## Ti6TlB11 (Pmmn, No. 59)
DFT-r2SCAN results
density: 5.71 g/cm3
E_hull (compound itself excluded from the hull): 31 meV atom⁻¹
cohesive energy per atom: 6.46 eV atom⁻¹
electronic density of states at the Fermi level N(EF): 0.16 per eV per atom

## ZnGa2GeP4 (I-42m, No. 121)
DFT-r2SCAN results
density: 4.15 g/cm3
E_hull (compound itself excluded from the hull): 1 meV atom⁻¹
cohesive energy per atom: 3.48 eV atom⁻¹

## Ba4HfTi3O12 (I4mm, No. 107)
DFT-HSE06 results
density: 6.69 g/cm3
E_hull (compound itself excluded from the hull): 8 meV atom⁻¹

## Hf2PbB3 (P-3m1)
DFT-r2SCAN results
density: 11.69 g/cm3
cohesive energy per atom: 6.46 eV atom⁻¹
electronic density of states at the Fermi level N(EF): 0.282 per eV per atom